Calculated properties

Crystal & Symmetry & Theory & Result \\
\hline
Al$_{3}$MnZr$_{2}$ & P6$_{3}$/mmc & r2SCAN & density 5.03 g/cm³; energy above competing phases -30 meV/atom; cohesive energy 4.77 eV/atom; states at Fermi level 0.47 per eV per atom \\
Li2SiTeO6 & P-31c & HSE06 & calculated least direct gap 5.98 eV \\
CoBeB & Ima2 & r2SCAN & volume 8 Å³ per atom \\
I$_{4}$Nb & P2$_{1}$/c & HSE06 & calculated band gap 1.1 eV \\
Mn$_{4}$S$_{5}$Zn & I$\bar{4}$m2 & r2SCAN+rVV10 & density 3.58 g/cm³; energy above competing phases 5 meV/atom; cohesive energy 4.16 eV/atom \\
Cd$_{3}$In$_{2}$S$_{6}$ & P3m1 & HSE06 & calculated band gap 1.5 eV \\
KNbOI4 & C2 & r2SCAN+rVV10 & magnetic moment 0.0 μB per atom \\
FeN$_{2}$Th & P4/mmm & r2SCAN & formation energy -1.2 eV per atom \\
double perovskite Ba$_{2}$O$_{6}$SbY & - & r2SCAN & shear modulus 86 GPa; Young's modulus 216 GPa \\
Cs$_{2}$Mo$_{6}$O$_{19}$ & Fm$\bar{3}$m & r2SCAN+U & magnetic moment 0.0 μB per atom \\
As$_{2}$Ta$_{3}$Te$_{2}$ & R$\bar{3}$m & r2SCAN+rVV10 & volume 21 Å³ per atom \\
AsF$_{7}$Ge & R3m & rev-vdW-DF2 & density 2.80 g/cm³; energy above competing phases 18 meV/atom \\